WC predicts that ilmenite-type MgGeO₃ (space group R3̄, rhombohedral) has an average electron effective mass of 0.33 m_0.